First-principles data

According to PBEsol, ZrTiGe2O8 (Immm) (remark: doubtful: the cell and its end members may not have kept one structure) has an enthalpy of mixing ΔH_mix from the Cmmm end members TiGeO4 and ZrGeO4 of 5.710 meV/atom.